1. phosphosilicate glass with one P to eight Si (modelled as Si32P4O74), reaction P=O + HF → P(F)-OH of one molecule with one P=O bond, at one 1.46 Å bond picked as typical, with the attacked P bonded to 4 O, and the double bond's O to 1 P, with the molecule beside it, before it reacts: r2SCAN+rVV10 (remark: the glass is a bond-switching model) Bader charge on the attacked P atom 3.80 e, double-bond O Bader charge -1.48 e, atoms-in-molecules (AIM) net charge of the molecule's fluorine -0.81 e, transferred-H Bader charge 0.76 e
2. borophosphosilicate glass (BPSG) with 3 B and 2 P atoms per 14 Si atoms (Si28B6P4O75 cell), reaction P=O + HF → P(F)-OH of one molecule with one P=O bond, at one 1.46 Å bond picked for a low transition state and for a low product, with the attacked P bonded to 4 O, and the double bond's O to 1 P, at the transition state: r2SCAN+rVV10 (remark: the glass is a bond-switching model; other bonds change too; the highest of 2 saddles) Bader charge on the attacked P atom 3.78 e, double-bond O Bader charge -1.45 e, atoms-in-molecules (AIM) net charge of the molecule's fluorine -0.81 e, transferred-H Bader charge 0.70 e